Simulation summary

Q: What does GGA-PBEsol give for Al₂B₂N₃Sb (P3m1)?
A: The E_form is -0.45 eV atom⁻¹.

Q: What does PET-OMAD-S (machine-learned potential) give for Ga₂In₃AsN₆ (P3m1)?
A: The E_form is 0.00 eV atom⁻¹.

Task: estimate the rev-vdW-DF2 result for V₂SSeTe₂ (P3m1).
Answer: E_form -0.55 eV atom⁻¹

Task: estimate the RPBE result for NbTa₃Hf₂C₆ (Cm) (remark: doubtful: it includes the strain energy of another functional's geometry).
Answer: E_form -0.76 eV atom⁻¹

Q: What does r²SCAN give for VTaLi₂O₆ (R3) (remark: doubtful: it includes the strain energy of another functional's geometry)?
A: The E_form is -2.71 eV atom⁻¹.

Q: What does GGA-PBEsol give for beta-Y₂Si₂O₇ (C2/m)?
A: The E_form is -3.34 eV atom⁻¹.

Q: What does PBE+D3 give for LuGa₃O₆ (Cm)?
A: The E_form is -2.27 eV atom⁻¹.

Task: estimate the GGA-PBE result for AlInSc₂N₄ (P2/m).
Answer: E_form -1.06 eV atom⁻¹